Computed values

ZrSnS2Se2 (Pmn21) / DFT-PBEsol (remark: doubtful: it includes the strain energy of another functional's geometry) / formation energy per atom -0.86 eV/atom
InGa3AsSb3 (Cm), (010) surface, 13.8 Å film / DFT (r2SCAN) (remark: doubtful) / DOS within ~0.2 eV of E<sub>F</sub> 0.367 states/eV per atom
ZrTiN (Pmn2<sub>1</sub>), O replacing N, sublattice concentration 1/8 / DFT (r2SCAN) / lattice parameter along the a axis 3.165 Å / unit-cell edge length b 5.249 Å / unit cell dimension c 5.132 Å / mean distance between the dopant and its 6 nearest neighbours 2.198 Å / per-atom volume change ΔV/V<sub>0</sub> -0.249 %
Nb<sub>6</sub>Co<sub>2</sub>BiSb (Pm) / r2SCAN+rVV10 / volume 18.0 Å³/atom
Zr6TiC7 (C2/m), Hf substituting for Zr (site 1 of 3), 1 in 18 / DFT (r2SCAN) / DOS within ~0.4 eV of E<sub>F</sub> 0.143 states/eV per atom
Cd<sub>2</sub>SnSe<sub>3</sub>S (Cm) / hybrid DFT (HSE06) / theoretical band gap E<sub>g</sub> 2.15 eV
WReS4 (Pmmn), sheet, 1 layer / hybrid DFT (HSE06) / DOS within ~0.2 eV of E<sub>F</sub> 0.395 states/eV per atom
Ca<sub>2</sub>YCu<sub>2</sub> (P4/mbm) / vdW-DF-C09 / DOS within ~0.4 eV of E<sub>F</sub> 0.774 states/eV per atom
WMoRhAl5 (P4/mmm), Zn substituting for Al (ZnAl) (next to 6 Al, 2 Mo, 2 Rh and 2 W), 1 in 20 / DFT (r2SCAN) / lattice parameter along the a axis 3.812 Å / unit cell dimension c 8.130 Å / mean distance between the dopant and its 12 nearest neighbours 2.747 Å / per-atom volume change ΔV/V<sub>0</sub> -0.231 %
Y<sub>2</sub>Sc<sub>3</sub>InN<sub>6</sub> (Pm), neutral Sc vacancy (site 1 of 3), 24-atom simulation cell, with respect to the elemental phases / DFT-PBEsol (remark: doubtful) / ΔE<sub>f</sub> 9.04 eV
marcasite FeS<sub>2</sub>, (100) facet, film thickness 11.0 Å / DFT-PBEsol / specific surface energy 2.15 J m⁻²
Cu<sub>2</sub>GeS<sub>2</sub>Te (Imm2), As replacing S, sublattice concentration 1/10 / DFT (r2SCAN) / substitutional energy 1.22 eV
beta-CsBiS2 (P21/c), (001) surface, 3.6 Å film / HSE12s / conduction band minimum below the vacuum level 2.01 eV
MgAg2GeO4 (I-4) / HISS / theoretical maximum bandgap in the neighbourhood of the Fermi energy 2.869 eV / theoretical HOMO-LUMO energy gap ΔE<sub>HL</sub> 2.869 eV
ErMn2Ge2 (I4/mmm), (100) surface, 7.8 Å film / DFT-PBEsol / DOS within ~0.2 eV of E<sub>F</sub> 1.803 states/eV per atom / DOS spin polarization near E<sub>F</sub> -70.31 % / largest local spin magnetic moment μ<sub>spin</sub> 2.672 μ_B
Zr<sub>4</sub>Ni<sub>7</sub>Ge<sub>6</sub> (Im-3m), Sb replacing Ge, sublattice concentration 1/12 / mBEEF / DOS within ~0.4 eV of E<sub>F</sub> 0.745 states/eV per atom
NiSeS (P2<sub>1</sub>3), (001) facet, film thickness 8.5 Å / DFT (LDA) / DOS within ~0.2 eV of E<sub>F</sub> 0.635 states/eV per atom
SrIrZn<sub>2</sub> (R3m), Ba replacing Sr, sublattice concentration 1/8 / hybrid DFT (HSE06) (remark: doubtful) / DOS within ~0.4 eV of E<sub>F</sub> 0.371 states/eV per atom
Cu2SnCl6 (R-3), sheet, 1 layer / rVV10 / cleavage energy E<sub>cl</sub> 0.29 J m⁻²
LaGaAl<sub>3</sub> (I4mm), (100) facet, film thickness 8.5 Å / BEEF-vdW / work function φ 4.00 eV
Hf<sub>2</sub>TaSi<sub>2</sub> (P4/mbm), (100) facet, film thickness 6.8 Å / hybrid DFT (HSE06) / DOS within ~0.2 eV of E<sub>F</sub> 0.540 states/eV per atom
K2RuBr6 (Fm-3m), Cl substituting for Br, 1 in 24 / DFT (r2SCAN) (remark: doubtful: the cells may be in different spin or electronic states, so their differences needn't come from the stated change) / DOS within ~0.4 eV of E<sub>F</sub> 0.292 states/eV per atom
Sc<sub>3</sub>Ti<sub>2</sub>TaN<sub>6</sub> (C2/m), Nb replacing Ti, sublattice concentration 1/6 / DFT-PBEsol / DOS within ~0.4 eV of E<sub>F</sub> 0.323 states/eV per atom
Pt2NiSi4 (R-3m), (10-11) surface, 9.7 Å film / DFT (r2SCAN) / specific surface energy 1.17 J m⁻²